Q: What does PBE0-D3(BJ)/SMD//B3LYP-D4 give for the aqueous cleavage of the Si-O bond of Si(OH)3-OSiH3 (a cluster model of SiO2) by HF (no further explicit waters, etchant at 1 mol/L, associative path) (remark: this method missed its lab check)?
A: The overall free-energy barrier ΔG‡ (25 °C, largest climb from the reactants or any earlier minimum) is 97.9 kJ/mol and the log10 of the reaction rate per bond in 1/s from the Eyring equation at 25 °C with 1 M etchant is -4.4.

Task: estimate the DFT-PBEsol result for Hf-doped anatase TiO2 (3 Hf replacing Ti per 8 f.u.) (single quasi-random supercell, zero stress) (remark: the same calculation in r2SCAN+rVV10 missed its lab check; these methods wrongly put other TiO2 phases below rutile).
Answer: energy difference ΔE relative to the rutile structure -62.3 meV per formula unit

Task: estimate the ωB97M-V//ωB97X-D3(BJ) result for the gas-phase dissociative electron attachment e⁻ + LaH(OMe)2 → La(OMe)2 + H⁻ (remark: not checked against measurements).
Answer: 0 K thermochemical threshold energy 2.13 eV

Task: estimate the B2GP-PLYP-D3(BJ)//ωB97X-D3(BJ) result for the gas-phase dissociation 1-C4F8 → CF3CFCFCF2 + F (parent molecule: octafluoro-1-butene) (remark: not checked against measurements).
Answer: bond strength (BDE, 0 K) 4.47 eV

Task: estimate the LAK on r2SCAN geometries result for an In atom (bonded to 5 O; 2.71 Å from the defect) at interstitial H (charge -1; as a hydroxyl; nearest metals In at 2.6 Å, In at 2.7 Å, In at 2.7 Å, In at 2.8 Å and In at 2.9 Å) in amorphous In-Ga-Zn oxide (In:Ga:Zn = 10:1:1) (remark: such values missed their lab check, which had only other elements; a learned potential made the glass; it may ionize in a larger cell; metals trap two of the electrons, and in HSE06 such forms are almost never as stable as charge +1).
Answer: ¹¹⁵In NQCC (C_Q) -321 MHz

Q: What does RPBE on r2SCAN geometries give for a Ru substitutional on Co in cobalt disilicide [Fm-3m] (remark: not checked against measurements)?
A: The heat of solution of ruthenium (references: bulk Ru and bulk Co) is 0.75 eV.

Q: What does DFT (r2SCAN) give for a Zn atom (neighbours O at 1.96, 1.98, 2.01 and 2.07 Å; nearest metal In at 2.89 Å; 4.21 Å from the defect) at an O vacancy (charge +1; the missing O was bonded to 3 Ga; nearest metals Ga at 1.8 Å, Ga at 1.9 Å, Ga at 2.1 Å, Zn at 2.7 Å and Ga at 3.6 Å) in a-In–Ga–Zn–O with cation ratio In:Ga:Zn = 1:2:1 (remark: not checked against measurements; a learned potential made the glass; the isotropic part lacks core polarization; this form is never the stable one in HSE06)?
A: The isotropic ⁶⁷Zn hyperfine coupling constant is 12.7 MHz, the smallest-magnitude ⁶⁷Zn A-tensor principal component is 11.7 MHz, the principal value of A(⁶⁷Zn) with the second-largest magnitude is 12.1 MHz and the largest-magnitude principal value of the ⁶⁷Zn hyperfine tensor is 14.2 MHz.

Q: What does B3LYP-D4/C-PCM give for the fifth intermediate in the aqueous cleavage of the Si-N bond of SiF3-N(SiH3)2 (a cluster model of silicon nitride) by water (helped by HF) (3 further explicit waters, etchant at 1 mol/L, associative path; at this point: adduct)?
A: The d(Si–N) for the bond to the leaving group is 1.999 Å, the Si–O distance to the incoming group is 1.635 Å and the angle between the newly bound group and the leaving group at the reaction center is 88 deg.

Task: estimate the r2SCAN+rVV10 result for SiMe3(OH) adsorbed on bare C54-TiSi2(001) (non-dissociative adsorption, θ = 0.64 nm⁻²) (remark: the thin slab distorts; the surface is metastable, as it has a lower form).
Answer: surface deformation energy 0.07 eV, distortion energy of the adsorbate, E_dist,ads 0.07 eV, interaction energy of the deformed adsorbate and surface -1.47 eV and Ec^nl contribution to E_ads -0.35 eV

Task: estimate the DFT (r2SCAN) result for an O atom (bonded to 2 Ga and 1 Zn; 2.47 Å from the defect) at an O vacancy holding one H (charge -1; as H on metal; the missing O was bonded to 2 In and 1 Ga; nearest metals Ga at 1.8 Å, In at 1.8 Å, In at 2.0 Å, Ga at 3.2 Å and Ga at 3.2 Å) in a-In–Ga–Zn–O with cation ratio In:Ga:Zn = 1:3:2 (remark: such values missed their lab check; a learned potential made the glass; it may ionize in a larger cell; metals trap two of the electrons, and in HSE06 such forms are almost never as stable as charge +1).
Answer: nuclear quadrupole coupling constant C_Q of ¹⁷O 5.56 MHz and asymmetry parameter η of the electric field gradient tensor 0.65

Task: estimate the DFT (r2SCAN) result for a C substitutional on Al next to a C substitutional on Al in alpha-alumina [R-3c] (charge -4, C1 symmetry, local vibrational mode: the 2nd highest of 5, shared by the defect's C and C) (remark: its lab check passed, but had no case like this).
Answer: harmonic frequency 1391 cm-1, harmonic wavenumber for ¹²C → ¹³C isotopic substitution at both C sites of the defect 1356 cm-1 and harmonic vibrational frequency with ¹⁸O substituted for ¹⁶O at an O site 1.31 Å from the defect C atom 1366 cm-1

Q: What does PBEsol on rescaled r2SCAN geometries give for Br trapped at a vacancy of Al in NiAl [Pm-3m] (Br next to 8 Ni and 6 Al) (remark: not checked against measurements; the small cell strains the interstitial, raising its energy; the lone vacancy reconstructs, with one Ni atom moved from its own site to a site of Al)?
A: The interstitial Br–vacancy binding energy without zero-point correction (positive = attractive) is 5.44 eV and the Br–vacancy binding energy (relative to interstitial Br, positive for attraction, with r2SCAN ZPE correction) is 5.46 eV.

Q: What does DFT-PBEsol give for a 5-atom Cu cluster on W(110), with half a layer of O in threefold hollows (2×1) (unreacted with the surface) (remark: the same calculation in r2SCAN+rVV10 missed its lab check; a larger cell may hold a lower, longer shape; rests on an intact structure that is metastable against reacting with the surface)?
A: The energy of the heaped or upright form less the flat-lying form is 0.16 eV.

Task: estimate the PBEsol on HSE06 geometries result for Cu on Ga's site in wurtzite GaN [P63mc] (charge +1, spin 3/2, about C3v symmetry, nucleus: Ga with 4 N at 1.93 to 1.98 Å, 3.2 Å from the atom with the most spin, mean of 3 alike).
Answer: nuclear quadrupole coupling constant (NQCC) of gallium-69 9.94 MHz and spin-up minus spin-down electron count in the atom's Voronoi cell 0.005 electrons

Q: What does r2SCAN+rVV10 on rev-vdW-DF2 geometries give for an ordered monolayer of the thiol C10H5F17S (R-SH → RS* + ½ H2, R = 1H,1H,2H,2H-perfluorodecyl) on bare Mo(110) (2.38 molecules per nm², 1 per cell) (remark: not checked against measurements)?
A: The ΔE_rxn per molecule (vs uncoated surface + gas, negative if favourable) is -3.48 eV and the φ (uncoated substrate) is 4.76 eV.

Task: estimate the ωB97M-V//ωB97X-D3(BJ) result for the gas-phase dissociative ionization e⁻ + BH(NMe2) → B(NMe2)⁺ + H + 2 e⁻ (remark: not checked against measurements).
Answer: 0 K thermochemical threshold energy 11.29 eV

Task: estimate the r2SCAN+rVV10//rev-vdW-DF2 result for the reaction AlCpCl* → AlCl* + (Cp)* on Al-terminated θ-CuAl2(001) (remark: this method puts whole depositions too far uphill).
Answer: reaction energy for separately adsorbed reactants and products 0.16 eV

Q: What does transition-state theory on rev-vdW-DF2//r2SCAN+rVV10 (no better than guessing on published processes) give for the initial uptake of RuO4 after the inhibitor trimethoxy(propyl)silane (100 Pa; a layer with a one-molecule gap in each cell wherever it stays) on bare TiN(100) versus amorphous Si3N4 with 4.3 NH2 and 4.3 NH per nm² (precursor at 10 Pa) (remark: this method missed its lab check on sticking probabilities; first steps on ideal surfaces, not a film's selectivity; one patch of a glass that a learned potential made; the slab has a lower form; this approach missed its lab check on selectivity)?
A: The log₁₀ of the uptake selectivity ratio, TiN(100) over Si3N4, at 150 °C is 9.5 and the log₁₀ of the uptake selectivity ratio, TiN(100) over Si3N4, at 250 °C is 9.0.

Q: What does LAK ΔSCF on r2SCAN geometries give for a Hf atom (bonded to 6 O at 2.02 to 2.19 Å and 1 Mo at 3.65 Å; 2.0 Å from the defect's centre; 3.1 Å into the monoclinic HfO2(010) from the electrode's outer plane) at an O vacancy (1.9 Å into the monoclinic HfO2(010) from the electrode's outer plane) in a stack of monoclinic HfO2(010) between Mo(110) electrodes with 5.6 more O per nm² (remark: atoms' shifts narrowly missed their lab check; one small model of the interface; the frozen core made Hf's shifts 21% too large in test molecules)?
A: The defect-induced shift in the Hf 4f binding energy of the same atom is -0.17 eV.

Task: estimate the r2SCAN+rVV10 result for Au6 cluster adsorbed on clean MgO(100) (lowest-energy structure lying parallel to the surface) (remark: the flat form isn't level).
Answer: d_min(Au-Au) in the cluster 2.63 Å, nearest-neighbor distance to a surface O atom 2.36 Å, cluster net charge from Bader analysis -0.62 e, net spin magnetisation of the cluster by Hirshfeld partitioning 0.0 μB and cluster–support adhesion energy, E_adh (gas-phase cluster fixed in the adsorbed geometry as reference, positive for binding) 3.03 eV

Q: What does r2SCAN on r2SCAN+rVV10 geometries give for the reaction Ga-O + HF → Ga-F + H-O of one molecule with one Ga-O bond in InGaZnO4 in the amorphous state (lowest obtained in a survey of bonds of the same type) (remark: the same calculation in r2SCAN+rVV10 missed its lab check on reaction energies; a learned potential made the glass; the search is unsure in glasses with a metal; the attacked bond doesn't fully break)?
A: The E(product) − E(empty glass) − E(free molecule) is -1.29 eV.

Q: What does PBEsol ΔSCF on r2SCAN+rVV10 geometries give for a Cl atom (bonded to 3 Ru of the surface) of reacted HCl (split into Cl (on Ru) and H (on Ru)) on Ru(0001)-(2×2) with 0.25 ML of O in hcp sites (coverage = 0.99/nm2) (remark: other products may be lower)?
A: The Cl 2p3/2 binding energy (referenced to the Fermi level, calibrated to one measured line) is 198.66 eV.

Q: What does DFT-PBEsol give for an ordered alloy with Ge on 1 of 2 Si sites in Si [Fd-3m] (neutral SiGe cell of symmetry F-43m, in shear on (111) along [11-2], other stresses relaxed)?
A: The τ_true at shear strain γ = 35% is 5.42 GPa.

Task: estimate the LAK result for B2 InY [Pm-3m] (relaxed using the r2SCAN functional).
Answer: ballistic-limit conductance per cross-sectional area, current crossing the (001) plane 0.298 ×10¹⁵ S/m², ballistic-limit conductance per cross-sectional area, current crossing the (110) plane 0.309 ×10¹⁵ S/m² and ballistic-limit conductance per cross-sectional area, current crossing the (111) plane 0.307 ×10¹⁵ S/m²

Q: What does r2SCAN+rVV10 give for a 3-layer WS2 slab with the stacking sequence AbA-CaC-AbA (anions in capital letters, lowest plane first, field D/ε0 applied along the stacking axis, positive bottom to top, atoms not allowed to move, steps give the vacuum over the slab relative to that under it, omitting the drop the field alone would produce) (remark: not checked against measurements)?
A: The potential step under an external out-of-plane electric field of -2 V/nm is -3059.1 mV, the potential step under an external out-of-plane electric field of -1 V/nm is -1529.4 mV, the potential step under an external out-of-plane electric field of -0.4 V/nm is -611.8 mV, the potential step under an external out-of-plane electric field of 0 V/nm is 0.0 mV, the potential step under an external out-of-plane electric field of 0.4 V/nm is 611.8 mV and the potential step under an external out-of-plane electric field of 1 V/nm is 1529.4 mV.

Q: What does rev-vdW-DF2 give for an ordered monolayer of the carboxylic acid C9H18O2 (R-COOH → RCOO* + ½ H2, R = octyl) on bare (111)-oriented silver surface (surface density 5.56 molecules per nm², 2 in each cell) (remark: this kind of calculation missed its lab check)?
A: The monolayer height, measured from the uncoated surface's highest atom to the molecules' highest atom with H omitted is 11.9 Å.

Q: What does PBEsol on r2SCAN geometries give for substitutional iridium on an palladium site in a-Pd80Si20 (mean value over the sites sampled) (remark: the same calculation in r2SCAN missed its lab check; a learned potential made the glass; other atoms move most in some hops; some hops don't start from their lowest state; some hops differ from the host atom's; sites were chosen for an easy hop of the host's atom)?
A: The difference in vacancy-mediated diffusion activation energy from Pd self-diffusion, taken as barrier difference less vacancy binding energy is 0.12 eV.

Q: What does RPBE//rev-vdW-DF2 give for the reaction Ir(EtCp)(cod)* → Ir(cod)* + (EtCp)* on Ir(111) precovered with 5.0 O per nm² (1.61 nm² cell, cod: 1,5-cyclooctadiene) (remark: the saddle is mainly another motion than the bond's breaking)?
A: The ETS − EIS, with the adsorbed reactant as initial state is 1.68 eV.

Q: What does r2SCAN+rVV10 give for silicon substituting for aluminum at the 180-degree domain wall on (21-30) in wurtzite AlN (IDB* wall with one kink per 2.5 unit cells, moving by kink propagation, q = +1, wall area per defect 123 Å²) (remark: not checked against measurements; uncorrected for its images' field, which can attract the wall)?
A: The binding energy of the defect to the domain wall, positive for attraction is 0.097 eV and the absolute domain-to-domain energy difference of the defect is 0.000 eV.

Task: estimate the HSE06 on r2SCAN+rVV10 geometries result for Y-doped wurtzite GaN with Y on 16.7% of cation sites ((0001)-oriented film at +3% epitaxial strain, biaxial, one Ga40Y8N48 special quasirandom structure, uniform switching through the hexagonal layered (h-BN-type) phase).
Answer: computed electronic band gap (at the transition state) 2.45 eV

Task: estimate the B2GP-PLYP-D3(BJ)//ωB97X-D3(BJ) result for the gas-phase dissociation IrCp(PF3) → IrCp + PF3 (remark: not checked against measurements; a ground state's spin is unsure).
Answer: bond strength (BDE, 0 K) 3.02 eV

Q: What does ωB97M-V//r2SCAN+rVV10 give for Mo(CO)6 adsorbed on a full inhibitor layer of butyltrihydroxysilane (bound by Si(nBu)(OH)3 + H* → SiC4H11O2* + H2O; 2.8 per nm²), less one molecule per cell, on non-crystalline SiO2 with 4.1 surface OH groups per square nanometer (1.45 nm² surface unit cell) (remark: not checked against measurements; one patch of a glass that a learned potential made; the slab has a lower form)?
A: The molecular adsorption energy (negative if bound) is -0.87 eV.